First-principles data

formula, space group, system, functional, remark, result
AgInO, "Cmme, orthorhombic", -, DFT (PBEsol), -, density of electronic states g(E) within roughly 0.4 eV on either side of the Fermi level 0.132 states/eV per atom
Li2Pb5, P4/mbm, -, DFT (PBEsol), "doubtful: the k-mesh, or the interpolation on it, may be too coarse", density of electronic states g(E) within roughly 0.4 eV on either side of the Fermi level 0.392 states/eV per atom
TiNbN2, Imma, on the lattice of ZrNbN2, DFT (PBEsol), -, density of electronic states g(E) within roughly 0.4 eV on either side of the Fermi level 0.510 states/eV per atom
RuVS4, "P2_1/c, monoclinic", at 5 GPa, DFT (PBEsol), -, density of electronic states g(E) within roughly 0.4 eV on either side of the Fermi level 0.312 states/eV per atom; spin polarization ratio near the Fermi energy 7.99 %; largest on-site spin moment 2.112 μ_B
TaNbN2, C2, +0.5% biaxial strain in the (010) plane, r2SCAN+rVV10, -, density of electronic states g(E) within roughly 0.4 eV on either side of the Fermi level 0.117 states/eV per atom
VTaS5, "Cmcm, orthorhombic", at 6 GPa, r2SCAN meta-GGA, -, density of electronic states g(E) within roughly 0.4 eV on either side of the Fermi level 0.388 states/eV per atom
Cd6S3Se2Te, "P4/mmm, tetragonal", at 8 GPa, r2SCAN meta-GGA, doubtful, density of electronic states g(E) within roughly 0.4 eV on either side of the Fermi level 0.079 states/eV per atom
Zr3Hf5Si8, Pmm2, at 2 GPa, WC, -, density of electronic states g(E) within roughly 0.4 eV on either side of the Fermi level 0.470 states/eV per atom